Q: What does HSE06 on r²SCAN geometries give for an O atom (bonded to 1 In, 2 Ga and 1 Zn at 1.87 to 2.22 Å) in melt-quenched amorphous InGaZnO₄ (quench rate 270 K/ps) (defect-free quenched configuration #5) (remark: such values missed their lab check; a learned potential made the glass)?
A: The quadrupole coupling C_Q of ¹⁷O is 4.19 MHz.

Q: What does transition-state theory on ωB97M-V//r²SCAN+rVV10 give for the reaction N-H* + Ru(tmm)(CO)3 → N-Ru(CO)3(tmm·H)* (Ru(tmm)(CO)3 = tricarbonyl(trimethylenemethane)ruthenium) at a full inhibitor layer of butanal (bound by butanal → C4H8O*; 0.9 per nm²) on amorphous Si₃N₄ with surface densities of 4.3 NH₂ and 4.3 NH per nm² (surface cell area 1.16 nm², p = 10 Pa) (remark: not checked against measurements; from a constrained structure, not a true saddle; its edge-sharing tetrahedra may be unusually reactive; one patch of a glass that a learned potential made; the product can fall back, so it assumes a further step that takes 1 s; the slab has a lower form; the true top may be higher; with estimated vibrations)?
A: The log10 of the net rate per site in s⁻¹, ignoring competing reactions (150 °C) is -8.6, the log10 of the net rate per site in s⁻¹, ignoring competing reactions (250 °C) is -9.5 and the log10 of the net rate per site in s⁻¹, ignoring competing reactions (350 °C) is -10.2.

Task: estimate the r2SCAN result for tin at the coincidence-lattice interface between the (001) faces of Mo and TiN (area per solute 0.79 nm², supercell with 8:9 surface cells, rotation angle 45°, in-plane strains in TiN of -0.7% and -0.7%) (remark: not checked against measurements; an idealized interface, with no sites tried inside the TiN).
Answer: free-surface segregation energy from a substitutional site in bulk Mo (negative if bound) (solute on the Mo fracture surface) -2.98 eV

Q: What does r²SCAN+rVV10 on rev-vdW-DF2 geometries give for an ordered monolayer of the sulfonic acid C10H5F17O3S (R-SO3H → RSO3* + H*, R = 1H,1H,2H,2H-perfluorodecyl, H* on a surface anion) on bare α-Al₂O₃(0001) slab (remark: not checked against measurements; a small difference, which magnifies errors; at one density or more, a surface atom has sunk, which raises the work function, and another form may be as low)?
A: The reaction energy per added molecule (on going from 2.04 to 2.56 per nm², negative if favourable) is -2.9 eV.

Task: estimate the r²SCAN on r²SCAN+rVV10 geometries result for a freestanding Hf₀.₅Zr₀.₅O₂ membrane with (001) faces and 6 cation layers, derived from the monoclinic P21/c polymorph (alternating Hf and Zr planes, 1 × (2 N substituted for 3 O) per 27 Å² cell on each surface) (remark: not checked against measurements).
Answer: surface energy (mean of both faces, relative to the crystal and free NH3 and H2O at 0 K) 5.04 J/m2, energy relative to the bulk monoclinic (P21/c) phase and free NH3 and H2O at 0 K 1395.9 meV per cation, energy of the crystal that it was cut from relative to the bulk monoclinic (P21/c) phase 0.3 meV per cation, energy change from the bare film (per 3 O replaced by 2 N, taking up NH3 and giving off H2O, negative if favorable) 5.601 eV and magnitude of the difference between its faces' vacuum levels 0.07 eV

Task: estimate the r²SCAN+rVV10 with HSE06 band edges result for C on As's site in As2Se3 in C2/m (on the 4i site with 3 Se neighbours at a mean 2.47 Å, with the pure elements as reservoirs) (remark: not checked against measurements).
Answer: formation energy with Fermi level in mid gap 3.12 eV and most stable charge with Fermi level in mid gap 1 e

Task: estimate the transition-state theory on r²SCAN+rVV10 (no better than guessing on published processes) result for the initial uptake of MoCl5 after the inhibitor aniline (100 Pa; a layer with a one-molecule gap in each cell wherever it stays) on bare WC(0001), ending in W versus amorphous SiO2 with 4.1 OH per nm² (10 Pa precursor partial pressure) (remark: this method missed its lab check on sticking probabilities; first steps on ideal surfaces, not a film's selectivity; one patch of a glass that a learned potential made; the slab has a lower form; this approach missed its lab check on selectivity; uptake on SiO2 may be too low; uptake on WC(0001) is rough).
Answer: log10 of the uptake rate on WC(0001) over that on SiO2 (250 °C) 1, log10 of the uptake rate on WC(0001) over that on SiO2 (400 °C) 1.8 and log10 of the uptake rate on WC(0001) over that on SiO2 (550 °C) 2.2

Q: What does r²SCAN+rVV10 + transition-state theory with a kT/h prefactor give for an N dangling bond (backed by two Si) near the interface of Si3N4 on the polar faces of Al0.25Ga0.75N (4.8 Å into the amorphous Si3N4 from interface 2, the N face, (000-1), of Al0.25Ga0.75N against Si3N4, total charge 0, reaction: N• + H2 → N-H + H) (remark: one path at one site in one model; not checked against measurements)?
A: The log10 of the zero-point-corrected reverse rate per second (at 125 °C) is 8.2 and the log10 of the zero-point-corrected reverse rate per second (at 400 °C) is 10.4.

Task: estimate the ωB97M-V//PBE0-D3(BJ) result for the gas-phase reaction BiMe3 + HF → BiMe2F + CH4 (remark: not checked against measurements).
Answer: reaction enthalpy at 298 K -82.9 kJ/mol, Gibbs energy of reaction at 298 K and 1 bar -85 kJ/mol, Gibbs energy of reaction at 500 K and 1 bar -85 kJ/mol and Gibbs energy of reaction at 700 K and 1 bar -85 kJ/mol

Q: What does harmonic transition-state theory on optB88-vdW//rev-vdW-DF2 give for H transfer to the surface, SiHOC(CH₃)(CHC(CH₃)(O))* → SiOC(CH₃)(CHC(CH₃)(O))* + H*, on Mo(110) (remark: the same calculation in rev-vdW-DF2 missed its lab check on barriers)?
A: The log10 of the forward rate constant in s⁻¹ (200 °C) is 9.3, the log10 of the forward rate constant in s⁻¹ (300 °C) is 9.9, the log10 of the forward rate constant in s⁻¹ (400 °C) is 10.4 and the log10 of the backward rate constant in s⁻¹ (300 °C, per site at unit coverages) is 8.8.

Task: estimate the LAK ΔSCF on r²SCAN geometries result for an Al atom (bonded to 3 O at 1.76 to 2.05 Å and 2 W at 2.62 to 3.13 Å; 2.3 Å into the amorphous Al2O3 from the electrode's outer plane) in a stack of a-Al₂O₃ between tungsten (110) contacts (remark: atoms' shifts narrowly missed their lab check; one small model of the interface; the stack has a lower, rebuilt form; the oxide's binding energies are probably too high).
Answer: core-level Al 2p binding energy (from the Fermi level, calibrated to one measured line) 73.88 eV

Q: What does r²SCAN-D4//ωB97X-D3(BJ) give for gaseous Hf(MeCp)(NMe2) (name: (dimethylamido)(methylcyclopentadienyl)hafnium) (remark: not checked against measurements)?
A: The anion vertical detachment energy is 0.36 eV.